H at the Σ7(321)[-111] symmetric tilt GB in bcc W, interstitial, 5.32 solute atoms per nm²
functional: PBEsol+SOC + Landauer transport
remark: the same calculation in r2SCAN missed its lab check on pure metals' clean boundaries; may not be converged
solute contribution to the specific grain boundary resistance: 0.010 fΩ m²
resistance-area product: 1.29 fΩ m²
mean reflection coefficient for electrons: 50.1 %
area-normalised Landauer conductance, G/A: 0.3873 ×10¹⁵ S/m²

N solute at the fcc Rh Σ5 (001) twist boundary, interstitial, 2.77 solute atoms per nm²
functional: PBEsol + Landauer transport
remark: the same calculation in r2SCAN missed its lab check on pure metals' clean boundaries; may not be converged
solute contribution to the specific grain boundary resistance: 0 fΩ m²
resistance-area product: 0.421 fΩ m²

Ni substituting for Ru at the Σ9 (221)[1-10] symmetric tilt grain boundary in CsCl-type RuAl, 1.25 solute atoms per nm²
functional: LAK + Landauer transport
remark: the same calculation in r2SCAN missed its lab check on pure metals' clean boundaries; the solute hardly binds there; the solute's site lies off the boundary plane; may not be converged
solute contribution to the specific grain boundary resistance: 0.116 fΩ m²
resistance-area product: 1.02 fΩ m²
mean reflection coefficient for electrons: 58.3 %
area-normalised Landauer conductance, G/A: 0.5738 ×10¹⁵ S/m²

fcc Ir Σ3(112)[1-10] symmetric tilt GB with Ta solute, substituting for Ir, 2.76 solute atoms per nm²
functional: r2SCAN + Landauer transport
remark: this method missed its lab check on pure metals' clean boundaries; the solute hardly binds there; the solute's site lies off the boundary plane; may not be converged
solute contribution to the specific grain boundary resistance: 0.128 fΩ m²
resistance-area product: 0.703 fΩ m²
mean reflection coefficient for electrons: 58.5 %
area-normalised Landauer conductance, G/A: 0.8321 ×10¹⁵ S/m²